Simulation summary

[transition-state theory on rev-vdW-DF2//r2SCAN+rVV10] bare (100) face of TiN, reaction Ru(dmbd)(CO)3 → Ru(CO)3* + dmbd* (Ru(dmbd)(CO)3 = tricarbonyl(2,3-dimethylbutadiene)ruthenium) at a full inhibitor layer of butylphosphonic acid (bound by BuPO3H2 → PC4H10O3* + ½ H2; 5.6 per nm²), less one molecule per cell,, 10 Pa gas pressure, 1.78 nm² cell (remark: not checked against measurements; a surface atom is drawn up, over an unknown barrier; from a constrained structure, not a true saddle; its electronic state is in doubt; the top may be a constrained point on the way into the layer; with estimated vibrations): base-10 logarithm of the unimolecular rate constant from the adsorbed state in s⁻¹ at 250 °C = -67.1
[transition-state theory on HSE06-D3(BJ)//r2SCAN+rVV10] a-Si3N4 surface bearing 4.3 NH2 groups and 4.3 NH groups per nm², reaction Mo(CO)6 → MoC6O6(NH2)* (in which the surface's Si-N bond parts, with what it took from the surface in brackets), 10 Pa gas pressure, 1.16 nm² cell (remark: r2SCAN+rVV10 missed its lab check on sticking probabilities; its edge-sharing tetrahedra may be unusually reactive; one patch of a glass that a learned potential made; the slab has a lower form; with estimated vibrations): base-10 logarithm of the unimolecular rate constant from the adsorbed state in s⁻¹ at 250 °C = -2.2
[transition-state theory on rev-vdW-DF2//r2SCAN+rVV10] bare tungsten(110), reaction HfCl4 → HfCl3* + Cl* at a full inhibitor layer of methanethiol (bound by MeSH → CH3S* + ½ H2; 8.1 per nm²), less one molecule per cell,, 10 Pa gas pressure, 1.48 nm² cell (remark: not checked against measurements; a higher saddle may lie on the way; a lower path may exist; an unconfirmed saddle; other bonds change too; the inhibitors move aside, over an unknown barrier; the reference layer relaxed to a lower form; with estimated vibrations): base-10 logarithm of the unimolecular rate constant from the adsorbed state in s⁻¹ at 250 °C = 12.3, log₁₀ of the forward reaction rate per surface site (s⁻¹) at 250 °C, back reaction ignored = 2.3
[transition-state theory on ωB97M-V//r2SCAN+rVV10] a-SiO2 (4.1 OH/nm²), reaction [C2H3O2]* + Ru(cymene)(chd) → [C2H3O2]Ru(cymene)* + chd (Ru(cymene)(chd) = (1,3-cyclohexadiene)(p-cymene)ruthenium) at a full inhibitor layer of acetic acid (bound by AcOH + OH* → C2H3O2* + H2O; 3.4 per nm²), less one molecule per cell,, 10 Pa gas pressure, 1.45 nm² cell (remark: not checked against measurements; from a constrained structure, not a true saddle; one patch of a glass that a learned potential made; the slab has a lower form; the true top may be higher; with estimated vibrations): base-10 logarithm of the unimolecular rate constant from the adsorbed state in s⁻¹ at 250 °C = -20.8
[transition-state theory on HSE06-D3(BJ)//r2SCAN+rVV10] a-Ta2O5 (4.7 OH/nm²), reaction O-H* + HfCpCl3 → O-HfCl3* + CpH (HfCpCl3 = trichloro(cyclopentadienyl)hafnium), 10 Pa gas pressure, 1.27 nm² cell (remark: r2SCAN+rVV10 missed its lab check on sticking probabilities; includes a surface proton's move; one patch of a glass that a learned potential made; other bonds change too; the slab has a lower form; with estimated vibrations): base-10 logarithm of the unimolecular rate constant from the adsorbed state in s⁻¹ at 250 °C = -0.7
[transition-state theory on optB88-vdW//r2SCAN+rVV10] a-HfO2 (6.7 OH/nm²), reaction O-H* + Hf(NMe2)4 → O-Hf(NMe2)3* + HNMe2 (Hf(NMe2)4 = tetrakis(dimethylamido)hafnium) at a full inhibitor layer of 1,2,4-triazole (bound by triazole + OH* → C2H2N3* + H2O; 4.2 per nm²), 10 Pa gas pressure, 1.19 nm² cell (remark: not checked against measurements; one patch of a glass that a learned potential made; with estimated vibrations): base-10 logarithm of the unimolecular rate constant from the adsorbed state in s⁻¹ at 250 °C = -0.6
[transition-state theory on rev-vdW-DF2//r2SCAN+rVV10] bare Cu(111), reaction MoCl5 → MoCl5* (between the inhibitors) at a full inhibitor layer of butanethiol (bound by BuSH → C4H9S* + ½ H2; 6.1 per nm²), less one molecule per cell,, 1.48 nm² cell, gas at 10 Pa (remark: not checked against measurements; each molecule is taken to wait as the bound ion; from a constrained structure, not a true saddle; the adsorbed precursor is ionized, so this holds only at about one per cell; the top may be a constrained point on the way into the layer; with estimated vibrations): base-10 logarithm of the unimolecular rate constant from the adsorbed state in s⁻¹ at 400 °C = 7.4
[transition-state theory on ωB97M-V//r2SCAN+rVV10] a-Al2O3 (7.2 OH/nm²), reaction butanal → C4H7O* + H* (as an enolate), 10 Pa gas pressure, 1.11 nm² cell (remark: r2SCAN+rVV10 missed its lab check on sticking probabilities; includes a surface proton's move; one patch of a glass that a learned potential made; the slab has a lower form; with estimated vibrations): base-10 logarithm of the unimolecular rate constant from the adsorbed state in s⁻¹ at 250 °C = 1.4
[transition-state theory on HSE06-D3(BJ)//r2SCAN+rVV10] AlN(0001) fully covered by NH2 and NH3 in a 3:1 ratio, one per top Al site, reaction N-H* + Ru(tmm)(CO)3 → N-Ru(CO)3(tmm·H)* (with one of the surface's NH2 pulled off it and onto the Ru in the product's settled form, so that the unit has no bond to the surface; Ru(tmm)(CO)3 = tricarbonyl(trimethylenemethane)ruthenium), 10 Pa gas pressure, 1.00 nm² cell (remark: r2SCAN+rVV10 missed its lab check on sticking probabilities; a lower path may exist; other bonds change too; the polar slab has an unscreened field; with estimated vibrations): base-10 logarithm of the unimolecular rate constant from the adsorbed state in s⁻¹ at 250 °C = -12.0
[transition-state theory on HSE06-D3(BJ)//r2SCAN+rVV10] a-TiO2 (4.1 OH/nm²), reaction MoOCl4 → MoOCl3* + Cl*, 10 Pa gas pressure, 1.46 nm² cell (remark: r2SCAN+rVV10 missed its lab check on sticking probabilities; a lower path may exist; one patch of a glass that a learned potential made): base-10 logarithm of the unimolecular rate constant from the adsorbed state in s⁻¹ at 250 °C = 7.0
[transition-state theory on rev-vdW-DF2//r2SCAN+rVV10] bare ruthenium(10-10), reaction aniline → NHPh* + H* (by N-H scission), 10 Pa gas pressure, 0.92 nm² cell (remark: this method missed its lab check on sticking probabilities; its electronic state is in doubt; r2SCAN+rVV10's magnetism here may be an artefact; with estimated vibrations): base-10 logarithm of the unimolecular rate constant from the adsorbed state in s⁻¹ at 250 °C = 5.9
[transition-state theory on optB88-vdW//r2SCAN+rVV10] 2×1-reconstructed Si(100) with both atoms of each dimer terminated by one H apiece, reaction PCl3 → PCl2* + Cl*, 10 Pa gas pressure, 1.18 nm² cell (remark: r2SCAN+rVV10 missed its lab check on sticking probabilities; with estimated vibrations): base-10 logarithm of the unimolecular rate constant from the adsorbed state in s⁻¹ at 250 °C = -2.9
[transition-state theory on rev-vdW-DF2//r2SCAN+rVV10] amorphous MoO3 with 4.1 OH per nm² (a model of molybdenum's native oxide), reaction Ru(acac)2(CO)2 → Ru(acac)2(CO)* + CO (Ru(acac)2(CO)2 = bis(acetylacetonato)dicarbonylruthenium), 1.46 nm² cell, gas at 10 Pa (remark: this method missed its lab check on sticking probabilities; an upper limit; from a constrained structure, not a true saddle; its electronic state is in doubt; one patch of a glass that a learned potential made; with estimated vibrations): base-10 logarithm of the unimolecular rate constant from the adsorbed state in s⁻¹ at 250 °C = -7.3
[transition-state theory on HSE06-D3(BJ)//r2SCAN+rVV10] Cu2O(100) with 5.6×10¹⁴ cm⁻² bridging OH (copper native oxide model), reaction HfCp(OMe)3 → Hf(C5H5)(OMe)2* + OMe* (with one of the surface's OH pulled off it and onto the Hf, so that the unit has no bond to the surface; HfCp(OMe)3 = (cyclopentadienyl)trimethoxohafnium), 10 Pa gas pressure, 1.43 nm² cell (remark: r2SCAN+rVV10 missed its lab check on sticking probabilities; with estimated vibrations): base-10 logarithm of the unimolecular rate constant from the adsorbed state in s⁻¹ at 250 °C = 8.2
[transition-state theory on optB88-vdW//r2SCAN+rVV10] bare molybdenum(110), reaction MoCp2H2 → C10H11Mo* + H* (by C-H scission; MoCp2H2 = bis(cyclopentadienyl)dihydridomolybdenum) at a full inhibitor layer of acetic acid (bound by AcOH → C2H3O* + O* + ½ H2; 3.9 per nm²), less one molecule per cell,, 10 Pa gas pressure, 1.54 nm² cell (remark: not checked against measurements; the inhibitors move aside, over an unknown barrier; with estimated vibrations): base-10 logarithm of the unimolecular rate constant from the adsorbed state in s⁻¹ at 250 °C = -3.1
[transition-state theory on optB88-vdW//r2SCAN+rVV10] disordered RuO2 layer on Ru(0001), with 3.8 OH per nm² (a model of ruthenium's native oxide), reaction SiMe3(NMe2) → C5H14NSi* + H* (by C-H scission; SiMe3(NMe2) = (dimethylamino)trimethylsilane), 1.57 nm² cell, gas at 10 Pa (remark: r2SCAN+rVV10 missed its lab check on sticking probabilities; includes a change of the surface's moments; includes a rearrangement of the surface; its electronic state is in doubt; one patch of a glass that a learned potential made; with estimated vibrations): base-10 logarithm of the unimolecular rate constant from the adsorbed state in s⁻¹ at 250 °C = 3.6
[transition-state theory on optB88-vdW//r2SCAN+rVV10] W native oxide, modeled as a-WO3 with 4.1 OH/nm², reaction Mo(NtBu)2(NMe2)2 → Mo(NtBu)2(NMe2)* + NMe2* (Mo(NtBu)2(NMe2)2 = bis(tert-butylimido)bis(dimethylamido)molybdenum), 10 Pa gas pressure, 1.46 nm² cell (remark: r2SCAN+rVV10 missed its lab check on sticking probabilities; a lower path may exist; one patch of a glass that a learned potential made; with estimated vibrations): base-10 logarithm of the unimolecular rate constant from the adsorbed state in s⁻¹ at 250 °C = 8.6